{"formula": "Sn3Ge2Si(100) surface", "sg": "I-4m2, no. 119", "case": "H-terminated 6.5 Å slab", "xc": "HSE06", "ionization potential [eV]": 4.96}